First-principles data

Fe$_2$Ni (space group I4/mmm), starting from the I4/mmm structure; MEAM (force field); atomic volume 12 Å^3/atom
TiPtP$_2$Cl$_2$ (space group P2/m); r²SCAN; atomic volume 20 Å^3/atom